First-principles data

crystal, symmetry, system, functional, remark, result
CrNi₁₄Cu, P4/mmm, "neutral nickel vacancy (site 5 of 5), 32-atom cell", DFT (PBEsol), -, DOS within ~0.4 eV of E_F 1.571 states/eV per atom; spin polarization around the Fermi energy -29.39 %; net spin magnetization integrated over the cell 13.85 μB; maximum site-projected spin moment 1.087 μB
LaAl₃Si, I4mm, "germanium atom occupying an aluminum lattice site (5-fold site), 1 in 15", r2SCAN meta-GGA, -, a 4.249 Å; cell length c 11.13 Å; average distance from the dopant site to its 5 nearest neighbors 2.630 Å; relative variation of the volume per atom -0.173 %
IrNi5Zn4, P4/mmm, "(101) surface, 10.4 Å film", HSE06 hybrid DFT, -, DOS within ~0.2 eV of E_F 0.421 states/eV per atom
CdHg₂Te₃, I4̄m2, -, r²SCAN+D3(BJ)-ATM, -, calculated HOMO-LUMO gap 0.048 eV
Co₃Sn₄, R3̄m, -, DFT-LDA, -, DOS within ~0.2 eV of E_F 0.850 states/eV per atom
TaCoNi₂, -, "(100) film, about 7 Å thick, with Mn for the outermost Co", HSE06 hybrid DFT, doubtful, E_vac − E_F 4.33 eV
AgCu(001) surface, P4/nmm, 14.0 Å film, r2SCAN meta-GGA, doubtful, E_vac − E_F 4.25 eV
BaTlSb, P63mc, "(10-10) surface, 12.6 Å film", DFT (PBEsol), -, conduction band minimum below the vacuum level 2.92 eV